DFT results

We ran LDA on Ti4Ni4GeSi3 [Pm] and found that its formation energy is -0.9 eV/atom.

When selenium on the arsenic site in AsHg2I [R3m] (25% Se-doped) is calculated with r²SCAN, the density of states within about 0.4 eV of the Fermi level is 0.191 states/eV per atom.

When an ultrathin sheet of MoSSe [C2/m] (2-layer) is calculated with PBE+D3(BJ) (remark: doubtful), the electron effective mass is 0.74 m_e.

When ordered SiSe0.5S1.5 [C2] is calculated with PBE+D3 (remark: doubtful: it includes the strain energy of another functional's geometry), the energy of mixing from SiS2 and SiSe2 in the I-42d structure is 6.125 meV/atom.

When a neutral oxygen-site vacancy (next to 2 Ti) in Ca2MnO8Ti2 [C2/m] (26 atoms/cell) is calculated with HSE06 (remark: doubtful), the calculated widest gap near the Fermi level is 1.382 eV.

We ran AM05 on antimony on the silicon site (site 4 of 4) in C8NbSi4Ta3 [P3m1] (25% Sb-doped) and found that its density of states within about 0.4 eV of the Fermi level is 0.265 states/eV per atom.

When silver on the silicon site (site 1 of 2) in O2Si [I-4m2] (20% Ag-doped) is calculated with PBE+D3(BJ), the net spin moment of the cell is 1 μB and the largest spin moment on one atom is 0.324 μB.

When an ultrathin sheet of Bi3SbTe6 [Cm] (2-layer) is calculated with PBE+D3(BJ) (remark: doubtful), the electron affinity is 4.3 eV.